Simulation summary

* unsaturated bond on a C atom bonded to three Si atoms, close to the interface of SiO2 on the polar faces of 4H-SiC, model 2, 1.0 Å into the 4H-SiC from interface 2, the C face, (000-1), of 4H-SiC against SiO2: HSE06 (remark: one site in one model; one charge is only metastable; this method failed its lab check) optical charge-transition level from charge +1 to 0, relative to the 4H-SiC VBM 0.15 eV, energy gained by relaxing the defect in charge state 0 from the geometry of charge state +1 0.41 eV, mass-weighted displacement ΔQ between charge states +1 and 0 1.2 amu^½ Å
* Si(111) covered by 1 ML H (one per top Si atom), etch step (*Si)SiHF2 → *SiH + SiF2(g) (SiF2 leaving), 1.15 nm² cell: HSE06-D3(BJ)//r²SCAN+rVV10 (remark: r2SCAN+rVV10 missed its lab check on barriers) kinetic barrier 2.31 eV, backward barrier from the adsorbed product state 0.78 eV
* amorphous HfO2 with 6.7 OH/nm², reaction O-H* + SiMe3(NMe2) → O-SiMe3* + HNMe2 (SiMe3(NMe2) = (dimethylamino)trimethylsilane), 1.19 nm² cell, gas at 10 Pa: transition-state theory on r²SCAN+rVV10 (remark: this method missed its lab check on sticking probabilities; one patch of a glass that a learned potential made; other bonds change too) log10(net TOF / s⁻¹) at 150 °C, without competing reactions 0.0, log10(net TOF / s⁻¹) at 250 °C, without competing reactions -0.6, log10(net TOF / s⁻¹) at 350 °C, without competing reactions -1.1, log10(net TOF / s⁻¹) at 450 °C, without competing reactions -1.4
* Cu in Fm-3m, substitutional Pd on the Cu site at the 1/2⟨110⟩ 60° dislocation, Burgers vector 1/2⟨110⟩, line along ⟨110⟩, glide plane (111), one defect per 7.6 Å of line: PBEsol nearest-neighbor distance of Pd at the dislocation core 2.5 Å, q_Löwdin(Pd) at the dislocation core -0.20 e, lowest-energy site to core center distance 3.5 Å, excess Voronoi volume of the lowest-energy site, evaluated in the undecorated dislocation core 5.9 %